DFT results

crystal; symmetry; system; theory; remark; WF shift vs. the pristine surface [eV]
Cu (copper); #225; Sb solute atom at the (111) surface, Sb dopant occupying a surface Cu lattice site in the middle of the terrace, one dopant per 7.6 Å step length, non-reconstructed (332) vicinal slab, 11.7 Å terraces, close-packed B-step with a triangular microfacet; GGA-PBEsol; converged only to about 0.04 eV; -0.10